Calculated properties

Task: estimate the PW6B95-D3(BJ)//ωB97X-D3(BJ) result for the gas-phase reaction RuCp2 + Si(OCH3)(OSiH3)3 → Ru(CH3O)Cp + Si(OSiH3)3(cyclo[CHCHCHCHCH]) (second reactant: a molecular model of a methoxy group; surface modeled: silica) (remark: not checked against measurements; another of the model's groups binds in the highest saddle, which may lie too low; a lower saddle may exist).
Answer: enthalpy change at 298 K from the separated reactants to the singlet activated complex of step 1 of 2 221.2 kJ/mol

Q: What does RPBE on r²SCAN geometries give for an interstitial vanadium atom in NbSi2 (niobium disilicide) (space group P6_222, #180) (remark: not checked against measurements)?
A: The solution energy of V relative to bulk V is 3.25 eV.

Task: estimate the r²SCAN on HSE06 geometries result for fluorine at the oxygen position complexed with zirconium at the hafnium position in o-hafnia (space group Pca2_1, #29) (charge 0, spin 1/2, on the O site with 3 Hf at a mean 2.10 Å, about C1 symmetry, nucleus: Hf with 7 O at 2.05 to 2.23 Å, 3.38 Å from the atom with the most spin) (remark: the electron may be partly the host's own).
Answer: net spin within the atom's Voronoi cell 0.023 electrons

Task: estimate the HSE06-D3(BJ)//r²SCAN+rVV10 result for the reaction O-H* + O-AlBr2* → (O)2AlBr* + HBr (later ligand exchange; following O-H* + AlBr3 → O-AlBr2* + HBr; the grafted Al is bonded to one O and one OH of the surface) on amorphous SiO2 with 4.1 OH per nm² (1.45 nm² cell) (remark: not checked against measurements; one patch of a glass that a learned potential made).
Answer: reaction energy including product desorption, at the best site found 1.53 eV

Q: What does BEEF-vdW + harmonic transition-state theory on rescaled rev-vdW-DF2 geometries and vibrations give for F diffusion into the Rh(110) surface (1.6 F atoms/nm², from the lowest-energy site within 2.15 Å below the surface to the lowest-energy site at a depth of 2.15–4.3 Å) (remark: not checked against measurements; a host atom moved far off its site)?
A: The lg(k/s⁻¹) at 200 °C is -1.2, the lg(k/s⁻¹) at 300 °C is 1.2 and the lg(k/s⁻¹) at 400 °C is 2.8.

Q: What does r2SCAN meta-GGA give for a Zn atom (bonded to 4 O; 3.41 Å from the defect) at an O vacancy holding one H (charge +1; as H on metal; the missing O was bonded to 3 Ga; nearest metals Ga at 1.6 Å, Ga at 2.7 Å, Ga at 3.2 Å, Ga at 3.4 Å and Zn at 3.4 Å) in a-GaZnO (Ga:Zn = 2:1) (remark: such values missed their lab check; a learned potential made the glass)?
A: The ⁶⁷Zn C_Q is 21.2 MHz and the electric field gradient asymmetry parameter is 0.81.

Task: estimate the HSE06 on r²SCAN+rVV10 geometries result for a rocksalt (RS) AlN supercell with substitutional doping of 2.08 Si per 100 cations and 2.08 C per 100 anions (zero pressure, one Al47SiCN47 SQS) (remark: not checked against measurements).
Answer: ΔEv relative to wurtzite (anion alignment) 0.55 eV and CBM relative to wurtzite CBM (aligned at the anions) 0.69 eV

Q: What does PBEsol on r²SCAN geometries give for Sb on Si's site in RuSi (space group Pm-3m) (remark: not checked against measurements)?
A: The dissolution energy of Sb with elemental bulk Sb and Si as reference states is 2.93 eV.

Q: What does CCSD(T)//ωB97X-D3(BJ) give for the gas-phase dissociation SnEtCl3 → SnCl3 + C2H5 (remark: not checked against measurements)?
A: The D_0 is 2.86 eV.

Q: What does rev-vdW-DF2 give for the reaction SiH2I2* → SiHI2* + H* on Co/Si-terminated CoSi(100) precovered with 1.3 iPr-amd per nm² (1.56 nm² cell, iPr-amd: N,N'-diisopropylacetamidinate)?
A: The Si-H separation at the saddle point for the dissociating bond is 2.61 Å, the magnitude of the TS imaginary frequency with the slab atoms held fixed is 410 1/cm, the net atomic Bader charges summed over the adsorbate in the transition state is -0.39 e and the ΔZPE‡ (forward) is -0.06 eV.

Q: What does HSE06 hybrid DFT give for rhenium at the aluminum position in corundum (aluminum oxide) (M_tot = 1 μ_B at q = -3, M_tot = 0 μ_B at q = -4) (remark: one charge is never the lowest (negative U); an unsure charge correction; such values missed their lab check)?
A: The Franck–Condon relaxation energy in charge state -3 after a vertical transition from charge state -4 is 1.32 eV, the S (q = -3, from the q = -4 geometry) is 35, the effective mode energy in charge state -3, one-dimensional -3/-4 configuration coordinate is 29 meV, the Franck–Condon relaxation energy in charge state -4 after a vertical transition from charge state -3 is 1.25 eV, the S (q = -4, from the q = -3 geometry) is 27 and the effective mode energy in charge state -4, one-dimensional -3/-4 configuration coordinate is 37 meV.

Q: What does r2SCAN meta-GGA give for an In atom (with a share of the trapped electrons; neighbours O at 2.13, 2.20, 2.24, 2.39 and 2.42 Å; nearest metal Zn at 2.60 Å; 3.0 Å from the defect) at interstitial H (charge -1; as a hydroxyl; nearest metals Zn at 2.5 Å, Zn at 2.5 Å, Zn at 2.6 Å, Zn at 2.7 Å and In at 2.9 Å) in a-InZnO (In:Zn = 1:5) (remark: not checked against measurements; a learned potential made the glass; it may ionize in a larger cell; metals trap two of the electrons, and in HSE06 such forms are almost never as stable as charge +1; includes a lasting rearrangement of the glass; without the cell's charged background, about 0.2 eV higher per unit of positive charge; with the core hole its sign may differ)?
A: The initial-state indium 1s core-electron binding energy minus its mean value in the film without defects is 0.13 eV and the In 1s binding energy shift in the initial-state approximation, relative to the same atom without the defect is -0.07 eV.